adsorbate-free W(110) against non-crystalline Si$_3$N$_4$ with 4.3 NH$_2$ and 4.3 NH per square nanometre, initial uptake of Mo(CO)6 after the inhibitor 1,3-dimethylimidazol-2-ylidene (100 Pa; a full layer wherever it stays), precursor gas at 10 Pa
functional: transition-state theory on r²SCAN+rVV10 (no better than guessing on published processes)
remark: this method missed its lab check on sticking probabilities; first steps on ideal surfaces, not a film's selectivity; one patch of a glass that a learned potential made; the slab has a lower form; this approach missed its lab check on selectivity; uptake on W(110) is rough
log10 of the uptake rate ratio of W(110) to Si$_3$N$_4$ at 150 °C: 10.7
log10 of the uptake rate ratio of W(110) to Si$_3$N$_4$ at 250 °C: 8.7
log10 of the uptake rate ratio of W(110) to Si$_3$N$_4$ at 350 °C: 7.3